Calculated properties

| compound | space group | case | theory | remark | result |
|---|---|---|---|---|---|
| tetragonal Ir2TaZr | P4/mmm | gold incorporated on the iridium sublattice, 1 in 16 | AM05 | doubtful: it includes the strain energy of another functional's geometry | substitution energy 0.96 eV |
| rhombohedral BiInSe2 | R3m | (11-20) slab, 6.3 Å film | HSEsol | doubtful: it includes the strain energy of another functional's geometry | surface energy 0.38 J/m² |
| monoclinic Si5C | Cm | antimony incorporated on the silicon sublattice (site 3 of 10), 1 in 30 | DFT-LDA | - | density of states within about 0.4 eV of the Fermi level 0.118 states/eV per atom |
| tetragonal Mn2YB2 | I4/mmm | neutral manganese antisite on the yttrium site, 25-atom cell, from the pure elements | optB86b-vdW | doubtful: it includes the strain energy of another functional's geometry | defect formation energy 3.44 eV |
| trigonal PbScIO6 | P312 | neutral interstitial hydrogen, 27-atom cell, from the pure elements | LAK | doubtful: it includes the strain energy of another functional's geometry | defect formation energy -0.10 eV |
| hexagonal Fe7B3 | P63mc | carbon incorporated on the boron sublattice, 1 in 12 | r²SCAN | - | density of states within about 0.4 eV of the Fermi level 0.531 states/eV per atom; spin polarisation near the Fermi level -35.03 %; net spin moment of the cell 60.16 μB; largest spin moment on one atom 2.388 μB |
| TmMnO3 | Pnma | - | r²SCAN | - | net moment 1.12 μB per atom |
| Hf3MoRu2 | P4/mmm | - | MACE-MPA-0 (machine-learned potential) | - | energy of formation -0.55 eV per atom |